Calculated properties

At the level of a mean-field microkinetic model on RPBE//rev-vdW-DF2 (worse than guessing on published processes), thermal ALD of CoSi2 on Co/Si-terminated CoSi2(110) from Co(iPr-amd)2, then Si2H6 (doses: 10 Pa for 2 s then 100 Pa for 10 s, with 5 s purges, iPr-amd: N,N'-diisopropylacetamidinate) (remark: this model missed its lab check; the precursor already loosens a ligand as it lands; the model has no sink for the precursor's carbon, so any that stays limits growth; the precursor may be bound too weakly, as this method favours another spin; no growth of CoSi2; that may be false, as this functional puts deposition too far uphill) shows a net per-cycle Co growth at 200 °C of 0.00 atoms/nm², a net per-cycle Si growth at 200 °C of 0.00 atoms/nm², a net per-cycle Co growth at 300 °C of 0.00 atoms/nm², a net per-cycle Si growth at 300 °C of 0.00 atoms/nm², a net per-cycle Co growth at 400 °C of 0.00 atoms/nm² and a net per-cycle Si growth at 400 °C of 0.00 atoms/nm².
According to a mean-field microkinetic model on optB88-vdW//rev-vdW-DF2 (worse than guessing on published processes), thermal ALD of Co on Co(0001) from Co(EtCp)2, then H2O2 (doses: 10 Pa for 2 s then 100 Pa for 10 s, with 5 s purges) (remark: this model missed its lab check; the model has no sink for the precursor's carbon, so any that stays limits growth; saturation is unsure, as dense layers rebuild the surface; no growth of Co, with solid C favoured; that may be false, as this functional puts deposition too far uphill) has a net per-cycle Co growth at 100 °C of 0.00 atoms/nm² and a net per-cycle Co growth at 200 °C of 0.00 atoms/nm².